Task: estimate the MACE-MPA-0 (machine-learned potential) result for Sc₃HfSn₂N₂ (P3m1) (remark: without LO-TO splitting).
Answer: highest Γ-point phonon frequency 427 cm-1